First-principles data

wurtzite ZnO doped with 25% Be on the cation sites, (0001) film at +2% biaxial strain, one quasi-random Zn36Be12O48 cell, single domain by r2SCAN+rVV10 (remark: not checked against measurements) → piezoelectric coefficient e33 1.54 C m⁻², piezoelectric coefficient e31 -0.43 C m⁻², piezoelectric coefficient e15 -0.33 C m⁻², e31,f piezoelectric coefficient of a substrate-clamped film -1.21 C m⁻²
Ti-doped polar orthorhombic ZrO2 (Pca2₁) with Ti on 12.5% of cation sites, (111) film at 0% biaxial strain, one quasi-random Zr28Ti4O64 cell, single domain, axis 1 the long one and 3 along the polarization as counted from fluorite by GGA-PBEsol (remark: not checked against measurements) → piezoelectric coefficient e33 -2.56 C m⁻², piezoelectric coefficient e31 -3.77 C m⁻², piezoelectric coefficient e32 -2.97 C m⁻², piezoelectric coefficient e15 -0.56 C m⁻², piezoelectric coefficient e24 0.73 C m⁻²
Mn-doped polar orthorhombic Hf0.5Zr0.5O2 (Pca2₁) with Mn on 6.25% of cation sites and charge-compensating vacancies on 3.12% of O sites, stress-free, one quasi-random Hf15Zr15Mn2O62 cell, single domain, axis 1 the long one and 3 along the polarization as counted from fluorite by DFT-LDA (remark: not checked against measurements) → piezoelectric coefficient e33 -1.35 C m⁻², piezoelectric coefficient e31 -0.93 C m⁻², piezoelectric coefficient e32 -1.45 C m⁻², piezoelectric coefficient e15 -0.10 C m⁻², piezoelectric coefficient e24 0.67 C m⁻²
Gd,Nb-codoped polar orthorhombic ZrO2 (Pca2₁) with 3.12% Gd and 3.12% Nb on the cation sites, stress-free, one quasi-random Zr30GdNbO64 cell, single domain, axis 1 the long one and 3 along the polarization as counted from fluorite by DFT-LDA (remark: not checked against measurements) → piezoelectric coefficient e33 -1.83 C m⁻², piezoelectric coefficient e31 -1.32 C m⁻², piezoelectric coefficient e32 -1.74 C m⁻², piezoelectric coefficient e15 -0.19 C m⁻², piezoelectric coefficient e24 0.81 C m⁻²
wurtzite GaN co-doped with Sr (8.33% of cation sites) and Si (8.33% of cation sites), stress-free, one quasi-random Ga40Sr4Si4N48 cell, single domain by r2SCAN+rVV10 (remark: not checked against measurements) → piezoelectric coefficient e33 1.01 C m⁻², piezoelectric coefficient e31 -0.33 C m⁻², piezoelectric coefficient e15 -0.35 C m⁻², e31,f piezoelectric coefficient of a substrate-clamped film -0.65 C m⁻²
Er-doped polar orthorhombic ZrO2 (Pca2₁) with Er on 12.5% of cation sites and charge-compensating vacancies on 3.12% of O sites, stress-free, one quasi-random Zr28Er4O62 cell, single domain, axis 1 the long one and 3 along the polarization as counted from fluorite by r2SCAN+rVV10 (remark: not checked against measurements; a more distorted form of the stress-free polar phase is lower) → piezoelectric coefficient e33 -1.06 C m⁻², piezoelectric coefficient e31 -0.37 C m⁻², piezoelectric coefficient e32 -1.31 C m⁻², piezoelectric coefficient e15 0.03 C m⁻², piezoelectric coefficient e24 0.77 C m⁻²
In,Ta-codoped polar orthorhombic ZrO2 (Pca2₁) with 3.12% In and 3.12% Ta on the cation sites, stress-free, one quasi-random Zr30InTaO64 cell, single domain, axis 1 the long one and 3 along the polarization as counted from fluorite by r²SCAN (remark: not checked against measurements) → piezoelectric coefficient e33 -1.52 C m⁻², piezoelectric coefficient e31 -2.17 C m⁻², piezoelectric coefficient e32 -1.91 C m⁻², piezoelectric coefficient e15 -0.33 C m⁻², piezoelectric coefficient e24 0.72 C m⁻²
hexagonal wurtzite Al0.75Sc0.25N with a cation-site Zn fraction of 4.17% and an anion-site O fraction of 4.17%, stress-free, one quasi-random Al34Sc12Zn2N46O2 cell, single domain by GGA-PBEsol (remark: not checked against measurements) → piezoelectric coefficient e33 2.35 C m⁻², piezoelectric coefficient e31 -0.72 C m⁻², piezoelectric coefficient e15 -0.29 C m⁻², e31,f piezoelectric coefficient of a substrate-clamped film -2.04 C m⁻²
polar orthorhombic (Pca21) Hf0.5Zr0.5O2 with Ba on 6.25% of the cation sites and Ta on 12.5% of the cation sites, stress-free, one quasi-random Hf13Zr13Ta4Ba2O64 cell, single domain, axis 1 the long one and 3 along the polarization as counted from fluorite by DFT-LDA (remark: not checked against measurements) → piezoelectric coefficient e33 -1.51 C m⁻², piezoelectric coefficient e31 -1.60 C m⁻², piezoelectric coefficient e32 -1.91 C m⁻², piezoelectric coefficient e15 -0.20 C m⁻², piezoelectric coefficient e24 0.66 C m⁻²
wurtzite GaN co-doped with Sr (4.17% of cation sites) and Zr (4.17% of cation sites), stress-free, one quasi-random Ga44Sr2Zr2N48 cell, single domain by GGA-PBEsol (remark: not checked against measurements) → piezoelectric coefficient e33 0.95 C m⁻², piezoelectric coefficient e31 -0.44 C m⁻², piezoelectric coefficient e15 -0.31 C m⁻², e31,f piezoelectric coefficient of a substrate-clamped film -0.74 C m⁻²
La-doped polar orthorhombic ZrO2 (Pca2₁) with La on 6.25% of cation sites and charge-compensating vacancies on 1.56% of O sites, (111) film at +2% biaxial strain, one quasi-random Zr30La2O63 cell, single domain, axis 1 the long one and 3 along the polarization as counted from fluorite by GGA-PBEsol (remark: not checked against measurements) → piezoelectric coefficient e33 -1.69 C m⁻², piezoelectric coefficient e31 -2.65 C m⁻², piezoelectric coefficient e32 -2.36 C m⁻², piezoelectric coefficient e15 -0.41 C m⁻², piezoelectric coefficient e24 0.77 C m⁻²
polar orthorhombic (Pca21) Hf0.5Zr0.5O2 with Lu on 6.25% of the cation sites and compensating vacancies on 1.56% of the O sites, stress-free, one quasi-random Hf15Zr15Lu2O63 cell, single domain, axis 1 the long one and 3 along the polarization as counted from fluorite by GGA-PBEsol (remark: not checked against measurements) → piezoelectric coefficient e33 -1.26 C m⁻², piezoelectric coefficient e31 -1.22 C m⁻², piezoelectric coefficient e32 -1.43 C m⁻², piezoelectric coefficient e15 -0.18 C m⁻², piezoelectric coefficient e24 0.70 C m⁻²
Ni-doped polar orthorhombic HfO2 (Pca2₁) with Ni on 9.38% of cation sites and charge-compensating vacancies on 4.69% of O sites, stress-free, one quasi-random Hf29Ni3O61 cell, single domain, axis 1 the long one and 3 along the polarization as counted from fluorite by GGA-PBEsol (remark: not checked against measurements; the gap is narrow, which makes responses unsure) → piezoelectric coefficient e33 -0.87 C m⁻², piezoelectric coefficient e31 -0.51 C m⁻², piezoelectric coefficient e32 -0.72 C m⁻², piezoelectric coefficient e15 0.03 C m⁻², piezoelectric coefficient e24 0.91 C m⁻²
wurtzite GaN co-doped with Zn (8.33% of cation sites) and Si (8.33% of cation sites), stress-free, one quasi-random Ga40Zn4Si4N48 cell, single domain by HSE (remark: not checked against measurements) → piezoelectric coefficient e33 0.71 C m⁻², piezoelectric coefficient e31 -0.42 C m⁻², piezoelectric coefficient e15 -0.28 C m⁻², e31,f piezoelectric coefficient of a substrate-clamped film -0.60 C m⁻²
Sr-doped polar orthorhombic ZrO2 (Pca2₁) with Sr on 3.12% of cation sites and charge-compensating vacancies on 1.56% of O sites, (111) film at -2% biaxial strain, one quasi-random Zr31SrO63 cell, single domain, axis 1 the long one and 3 along the polarization as counted from fluorite by GGA-PBEsol (remark: not checked against measurements) → piezoelectric coefficient e33 -2.17 C m⁻², piezoelectric coefficient e31 -1.13 C m⁻², piezoelectric coefficient e32 -2.15 C m⁻², piezoelectric coefficient e15 -0.16 C m⁻², piezoelectric coefficient e24 0.73 C m⁻²
Be-doped wurtzite AlN with 12.5% cation substitution and compensating N vacancies on 4.17% of N sites, stress-free, one quasi-random Al42Be6N46 cell, single domain by r2SCAN+rVV10 (remark: not checked against measurements) → piezoelectric coefficient e33 1.44 C m⁻², piezoelectric coefficient e31 -0.56 C m⁻², piezoelectric coefficient e15 -0.27 C m⁻², e31,f piezoelectric coefficient of a substrate-clamped film -0.99 C m⁻²